First-principles data

Within r2SCAN+rVV10, the reaction MoCl5 → MoCl4* + Cl* at a full inhibitor layer of bis(dimethylamino)dimethylsilane (bound by SiMe2(NMe2)2 → SiC6H17N2* + ½ H2; 1.2 per nm²), less one molecule per cell, on clean Pt(111) (1.67 nm² supercell) is found to have a Bader net atomic charge of the reacting Pt at the saddle point of 0.14 e, a Bader net atomic charge of the reacting Mo at the saddle point of 1.68 e and a Bader net atomic charge of the reacting Cl at the saddle point of -0.43 e.